Calculated properties

| Compound | System | Functional | Remark | Electron-impact total ionization cross section (TICS) at 70 eV [Å²] | Electron-impact total ionization cross section (TICS) at 100 eV [Å²] | Electron-impact total ionization cross section (TICS) at 200 eV [Å²] | Electron-impact total ionization cross section (TICS) at 500 eV [Å²] | Electron-impact total ionization cross section (TICS) at 1000 eV [Å²] |
|---|---|---|---|---|---|---|---|---|
| gaseous NbCl4(SMe) | name: tetrachloro(methanethiolato)niobium | binary-encounter-Bethe (BEB) theory on G0W0 levels//ωB97X-D3(BJ) | not checked against measurements | 25.3 | 24.2 | 18.6 | 10.6 | 6.36 |
| gaseous LaH(OMe)2 | name: hydridodimethoxolanthanum | binary-encounter-Bethe (BEB) theory on G0W0 levels//ωB97X-D3(BJ) | not checked against measurements | 16.9 | 16.4 | 13.1 | 7.70 | 4.67 |